{"formula": "tetragonal Ca2RhPd3Sb4", "sg": "No. 115", "xc": "r2SCAN", "C_abs/V of a small sphere in water (400–700 nm) [μm²/μm³]": 27, "C_abs/V of a small sphere in water (700–1350 nm) [μm²/μm³]": 5.9}
{"formula": "orthorhombic YRuGa2", "sg": "No. 62", "xc": "r2SCAN", "C_abs/V of a small sphere in water (400–700 nm) [μm²/μm³]": 12, "C_abs/V of a small sphere in water (700–1350 nm) [μm²/μm³]": 4.3}
{"formula": "orthorhombic Y3Mg2Au3Sn", "sg": "No. 38", "xc": "r2SCAN", "C_abs/V of a small sphere in water (400–700 nm) [μm²/μm³]": 18, "C_abs/V of a small sphere in water (700–1350 nm) [μm²/μm³]": 4.9}
{"formula": "hexagonal NiZn15", "sg": "No. 187", "xc": "r2SCAN", "C_abs/V of a small sphere in water (400–700 nm) [μm²/μm³]": 7.0, "C_abs/V of a small sphere in water (700–1350 nm) [μm²/μm³]": 3.6}
{"formula": "orthorhombic LaAu3Ga3", "sg": "No. 59", "xc": "r2SCAN", "C_abs/V of a small sphere in water (400–700 nm) [μm²/μm³]": 15, "C_abs/V of a small sphere in water (700–1350 nm) [μm²/μm³]": 4.4}
{"formula": "orthorhombic Pt2RhGe", "sg": "No. 69", "xc": "r2SCAN", "C_abs/V of a small sphere in water (400–700 nm) [μm²/μm³]": 10, "C_abs/V of a small sphere in water (700–1350 nm) [μm²/μm³]": 3.3}
{"formula": "trigonal Ti4Sn2BN", "sg": "No. 164", "xc": "r2SCAN", "C_abs/V of a small sphere in water (400–700 nm) [μm²/μm³]": 13, "C_abs/V of a small sphere in water (700–1350 nm) [μm²/μm³]": 5.6}
{"formula": "tetragonal Y2MgAu4Zn3", "sg": "No. 115", "xc": "r2SCAN", "C_abs/V of a small sphere in water (400–700 nm) [μm²/μm³]": 31, "C_abs/V of a small sphere in water (700–1350 nm) [μm²/μm³]": 3.1}